Simulation summary

When Zn2SnO4 (P4122) with W on 12.5% of the Sn sites (1.5×10²¹ cm⁻³) (periodic array of neutral dopants, at the undoped r2SCAN lattice, site symmetry 2) is calculated with DFT (r2SCAN) (remark: not checked against measurements), the mean W nearest-neighbour bond length is 2.039 Å, the min. NN distance of W is 1.975 Å, the longest W nearest-neighbor bond length is 2.082 Å, the off-centre displacement of tungsten is 0.00 Å, the net magnetisation per impurity atom is 1.81 Bohr magnetons and the mean nearest-neighbour distance at the substitution site in the pristine host is 2.076 Å.